DFT results

Calculations on rhombohedral Al4C3 (R-3m) with r²SCAN+rVV10 yield an incompressibility of 173 GPa. In the lab, it shows a bulk modulus of 233 GPa.
With DFT (r2SCAN), we obtain for C$_{2}$PbTh$_{3}$ (No. 194) an incompressibility of 101 GPa.
With r²SCAN+U, we obtain for NdO$_{3}$V (No. 11) an incompressibility of 186 GPa.